Within mBJ, kyanite (Al2O5Si) (at 3 GPa) is found to have a hole conductivity effective mass (directional harmonic mean) of 2.689 m_0.
Within TPSS, Hf2O8SnZr (Amm2) (remark: doubtful) is found to have a hole conductivity effective mass (directional harmonic mean) of 1.520 m_0.
A 2D sheet of Ga3SSeTe (ε_biax = +1.5% in plane) was studied in DFT-r2SCAN, where its hole conductivity effective mass (directional harmonic mean) equals 2.358 m_0, its strain energy equals 3.836 meV/atom and its average in-plane stress σ2D (+ tensile, − compressive) equals 1.368 N/m.
Within DFT-r2SCAN, ordered Ga0.125Al0.875P (Pm) (ε_[010] = -2%, uniaxial) is found to have a hole conductivity effective mass (directional harmonic mean) of 0.439 m_0, a strain energy of 3.675 meV/atom and a uniaxial stress (+ tensile, − compressive) of -2.888 GPa.
Within LDA+U, AlAuO6Ti2 (Pmm2) (at 10 GPa) (remark: doubtful) is found to have a hole conductivity effective mass (directional harmonic mean) of 1.931 m_0.
tetragonal potassium metaniobate (ε_[110] = -1.5%, uniaxial) was studied in r²SCAN+D3(BJ)-ATM (remark: doubtful), where its hole conductivity effective mass (directional harmonic mean) equals 1.484 m_0.
ordered Ga0.25Al0.75As (Cm) ([001], [010] shear strain component = +3%) was studied in DFT (LDA), where its hole conductivity effective mass (directional harmonic mean) equals 0.225 m_0, its strain energy equals 2.606 meV/atom and its shear stress τ equals 1.241 GPa.
Au3S2TaTe2 (Cmm2) (under biaxial strain of -0.8% in the (010) plane) was studied in DFT (LDA), where its hole conductivity effective mass (directional harmonic mean) equals 0.275 m_0, its strain energy equals 1.015 meV/atom and its average of the two in-plane principal stresses (tension taken as positive) equals -0.734 GPa.
ordered In0.75Al0.25P0.75As0.25 (P3m1) (ε_[0001] = +0.75%, uniaxial) was studied in DFT (LDA), where its hole conductivity effective mass (directional harmonic mean) equals 0.108 m_0.
Within DFT-PBE, CuGeInS4 (I-4) (under biaxial strain of -2.4% in the (001) plane) is found to have a hole conductivity effective mass (directional harmonic mean) of 0.480 m_0, a strain energy of 3.785 meV/atom and an average of the two in-plane principal stresses (tension taken as positive) of -1.012 GPa.
Within DFT (LDA), ordered Cd0.875Zn0.125S (P3m1) is found to have a hole conductivity effective mass (directional harmonic mean) of 0.298 m_0.
Within DFT-PBE, mercury gallium sulfide (P-42m) (remark: doubtful) is found to have a hole conductivity effective mass (directional harmonic mean) of 0.903 m_0.
Within r²SCAN+D3(BJ), ordered In0.125Ga0.875Se (P3m1) ([1-100], [0001] shear strain component = +2.4%) is found to have a hole conductivity effective mass (directional harmonic mean) of 0.314 m_0, a strain energy of 0.443 meV/atom and a shear stress τ of 0.229 GPa.
In the lab, MnWO4 (P2/c) shows an ordered moment of 4.42 μB (for Mn). Within DFT-PBEsol, wolframite-type manganese tungsten oxide is found to have a hole conductivity effective mass (directional harmonic mean) of 0.860 m_0 and a max. atomic spin moment ms of 4.229 μB.
Within GFN1-xTB (tight binding), C7Si6Ti (R3m) is found to have a hole conductivity effective mass (directional harmonic mean) of 1.398 m_0.
Ge2S5Sc2 (P-3m1) was studied in DFT (LDA), where its hole conductivity effective mass (directional harmonic mean) equals 0.395 m_0.